Simulation summary

Bi2FePdO6 (P21/c) was studied in r2SCAN+U+rVV10, where its density equals 9.13 g/cm3 and its signed distance to the hull of all other phases (positive above) equals 78 meV/atom.
monoclinic PtInSi2 (No. 14) was studied in r2SCAN meta-GGA, where its density equals 8.08 g/cm3, its signed distance to the hull of all other phases (positive above) equals 71 meV/atom, its E_coh per atom equals 4.68 eV/atom and its density of states at the Fermi level equals 0.16 per eV per atom.
Within r2SCAN meta-GGA, rhombohedral Zn2HfO4 (No. 166) is found to have a density of 7.68 g/cm3, a signed distance to the hull of all other phases (positive above) of 171 meV/atom and an E_coh per atom of 5.35 eV/atom.
Within r2SCAN meta-GGA, monoclinic MgReN3 (No. 15) is found to have a density of 3.79 g/cm3 and an E_coh per atom of 4.95 eV/atom.
orthorhombic BeB2C2 (No. 26) was studied in r2SCAN meta-GGA, where its density equals 2.29 g/cm3, its signed distance to the hull of all other phases (positive above) equals 20 meV/atom and its E_coh per atom equals 6.42 eV/atom.
GaMoSbSe5 (C2) was studied in r2SCAN+rVV10, where its density equals 5.70 g/cm3, its signed distance to the hull of all other phases (positive above) equals 48 meV/atom and its E_coh per atom equals 3.71 eV/atom.
Within r2SCAN meta-GGA, monoclinic Cu4O (No. 12) is found to have a density of 7.99 g/cm3, a signed distance to the hull of all other phases (positive above) of 43 meV/atom, an E_coh per atom of 3.95 eV/atom and a density of states at the Fermi level of 0.27 per eV per atom.
PbAlF7 (Imma) was studied in r2SCAN meta-GGA, where its density equals 4.48 g/cm3, its signed distance to the hull of all other phases (positive above) equals 42 meV/atom and its E_coh per atom equals 4.22 eV/atom.
Mn2Ni3Ga (P63/mmc) was studied in r2SCAN meta-GGA, where its density equals 7.87 g/cm3, its signed distance to the hull of all other phases (positive above) equals 65 meV/atom, its E_coh per atom equals 4.17 eV/atom and its density of states at the Fermi level equals 0.61 per eV per atom.
VRh2Ir (Cmcm) was studied in r2SCAN meta-GGA, where its density equals 13.78 g/cm3, its E_coh per atom equals 6.14 eV/atom and its density of states at the Fermi level equals 0.478 per eV per atom.
Within DFT (PBEsol), rhombohedral Hg2CdSe2 (No. 166) is found to have a density of 8.84 g/cm3, a signed distance to the hull of all other phases (positive above) of 79 meV/atom and a density of states at the Fermi level of 0.15 per eV per atom.
Within r2SCAN meta-GGA, trigonal InTi3S6 (No. 162) is found to have a density of 3.22 g/cm3, a signed distance to the hull of all other phases (positive above) of 38 meV/atom, an E_coh per atom of 4.80 eV/atom and a density of states at the Fermi level of 0.39 per eV per atom.
orthorhombic VCoAs (No. 62) was studied in r2SCAN meta-GGA, where its density equals 7.95 g/cm3, its signed distance to the hull of all other phases (positive above) equals -1 meV/atom and its E_coh per atom equals 4.53 eV/atom.
rhombohedral KNi3TeO8 (No. 148) was studied in r2SCAN+U, where its density equals 4.09 g/cm3 and its signed distance to the hull of all other phases (positive above) equals 55 meV/atom.
Within r2SCAN+D4, rhombohedral Ag2Bi4Se7 (No. 166) is found to have a density of 7.67 g/cm3 and a density of states at the Fermi level of 0.054 per eV per atom.
Within r2SCAN+rVV10, triclinic Be3Bi2P4 (No. 1) is found to have a density of 5.25 g/cm3, a signed distance to the hull of all other phases (positive above) of 55 meV/atom, an E_coh per atom of 3.67 eV/atom and a density of states at the Fermi level of 0.04 per eV per atom.
Within r2SCAN meta-GGA, trigonal GdInO2 (No. 156) is found to have a density of 7.56 g/cm3 and a signed distance to the hull of all other phases (positive above) of 51 meV/atom.
orthorhombic Ta4V13Cr3B16 (No. 47) was studied in r2SCAN meta-GGA, where its density equals 8.00 g/cm3, its signed distance to the hull of all other phases (positive above) equals 73 meV/atom, its E_coh per atom equals 6.37 eV/atom and its density of states at the Fermi level equals 0.28 per eV per atom.
triclinic Fe3NS2 (No. 1) was studied in r2SCAN meta-GGA, where its density equals 4.38 g/cm3, its signed distance to the hull of all other phases (positive above) equals 43 meV/atom and its E_coh per atom equals 4.49 eV/atom.
Within r2SCAN+rVV10, orthorhombic Bi2IrO7 (No. 74) is found to have a density of 8.76 g/cm3, a signed distance to the hull of all other phases (positive above) of 173 meV/atom, an E_coh per atom of 4.11 eV/atom and a density of states at the Fermi level of 0.22 per eV per atom.
Within r2SCAN+rVV10, hexagonal Co2GeTe5 (No. 194) is found to have a density of 7.27 g/cm3, a signed distance to the hull of all other phases (positive above) of 139 meV/atom, an E_coh per atom of 3.34 eV/atom and a density of states at the Fermi level of 0.63 per eV per atom.
Within r2SCAN+rVV10, orthorhombic Ti4CN2 (No. 62) (nonmagnetic calculation) is found to have a density of 5.06 g/cm3, an E_coh per atom of 6.84 eV/atom and a density of states at the Fermi level of 0.37 per eV per atom.
orthorhombic W3Ni (No. 65) was studied in r2SCAN meta-GGA, where its density equals 17.36 g/cm3, its signed distance to the hull of all other phases (positive above) equals 127 meV/atom, its E_coh per atom equals 7.03 eV/atom and its density of states at the Fermi level equals 0.66 per eV per atom.
Fe2GeO4 (Fd-3m) was studied in r2SCAN+U, where its density equals 5.50 g/cm3 and its signed distance to the hull of all other phases (positive above) equals -43 meV/atom. As measured, Fe2GeO4 (Fd-3m) has a density of 5.55 g/cm³ (spinel).